Calculated properties

HSE06 gives B on Si's site next to C on O's site in alpha-quartz SiO2 (space group P3221) (charge 0, spin 1/2, about C1 symmetry, nucleus: O with 2 Si at 1.61 to 1.63 Å, 2.93 Å from the atom with the most spin) an integrated p spin density inside the atomic PAW sphere of 0.007 electrons.